First-principles data

Si3O4 [P21/c] by rVV10 -> bulk modulus 78 GPa
Pt3Au2Ga2 [R-3m] by DFT (r2SCAN) -> bulk modulus 163 GPa